r2SCAN gives a Zn atom (bonded to 4 O at 1.95 to 2.09 Å) (the higher in coupling of 2 such) in amorphous Ga-Zn-O with Ga:Zn = 1:5 (defect-free, quenched sample 6) (remark: such values missed their lab check; a learned potential made the glass) a quadrupole coupling C_Q of ⁶⁷Zn of 40.4 MHz and a field-gradient asymmetry η of 0.31.
HSE06 on r2SCAN geometries predicts that a Zn atom (neighbours O at 1.92, 1.94, 2.01 and 2.11 Å; nearest metal Zn at 2.67 Å; 2.46 Å from the defect) at an O vacancy (charge +2; the missing O was bonded to 5 Zn; nearest metals Zn at 2.0 Å, Zn at 2.1 Å, Zn at 2.1 Å, Zn at 2.5 Å and Zn at 2.5 Å) in amorphous In-Zn-O with In:Zn = 1:2 (remark: such values missed their lab check; a learned potential made the glass; includes a lasting rearrangement of the glass) has a quadrupole coupling C_Q of ⁶⁷Zn of 22.3 MHz and a field-gradient asymmetry η of 0.86.